Calculated properties

## Cd5STe4 (R3m)
DFT-LDA results
remark: doubtful: the gap is so narrow that the bands may be inverted
mean electron mass: 0.05 m_e

## Bi4GeSnTe8, two-dimensional structure
DFT (PBE) results
mean electron mass: 0.10 m_e

## HfZrGe2O8 (Pm)
DFT (PBE) results
mean electron mass: 0.71 m_e

## TiSi3O8 (C2)
DFT (PBEsol) results
mean electron mass: 4.75 m_e

## rutile O2Ti (#136)
PBE+D3(BJ)-ATM results
remark: doubtful
mean electron mass: 0.86 m_e
measured: O2Ti (anatase, I41/amd): electron mass 1 m_e (approximate)

## tetragonal Ag2HgSiTe4 (#121)
r2SCAN meta-GGA results
remark: doubtful: the gap is so narrow that the bands may be inverted
mean electron mass: 0.04 m_e

## Ge4STeSe2 (Pm)
DFT (PBE) results
mean electron mass: 0.23 m_e

## defect chalcopyrite Ga2HgSe4 (#82), (110) biaxial strain, ε = -1%
r2SCAN meta-GGA results
mean electron mass: 0.14 m_e

## In5Ga3Te3Se5 (Cm), -1% uniaxial strain along [010]
PBE+D3(BJ) results
remark: doubtful: the gap is so narrow that the bands may be inverted
mean electron mass: 0.06 m_e

## rhombohedral In2N5Sc3 (#166), at 2 GPa
DFT (PBE) results
mean electron mass: 0.61 m_e

## orthorhombic Mg2Se3TeZn2 (#42), (001) biaxial strain, ε = +0.75%
PBE+D3(BJ) results
mean electron mass: 0.14 m_e

## BaPbSn2O6 (P4/mmm), +0.8% biaxial strain in the (001) plane
DFT (PBE) results
mean electron mass: 0.20 m_e

## orthorhombic GeS, (100) biaxial strain, ε = +1.2%
GLLB-SC results
remark: doubtful
mean electron mass: 0.61 m_e

## tetragonal HfO8Sn3 (#121)
r²SCAN+rVV10 results
mean electron mass: 0.25 m_e

## orthorhombic AlAsInP (#25), shear strain of +1.5% between the [100] and [001] directions
PBEsol+D3(BJ) results
mean electron mass: 0.30 m_e

## rhombohedral SSe2Te2Zn5 (#160), under uniaxial strain of -1.2% in the [11-20] direction
PBE+D3(BJ) results
remark: doubtful: the gap is so narrow that the bands may be inverted
mean electron mass: 0.08 m_e